Compound, Symmetry, Functional, ħω_p [eV], Fermi-surface rms of the electron group velocity [×10⁶ m/s], Total DOS at the Fermi level (both spins) [per eV per atom], λep, λtr, Phonon energy ħω where cumulative λtr(ω) reaches λtr/2 [meV]
CaMgAg, Pnma, r²SCAN, 4.8, 0.65, 0.51, 0.24, 0.24, 15
anti-NiAs-type RhB, -, r²SCAN, 4.8, 0.84, 0.13, 0.16, 0.17, 22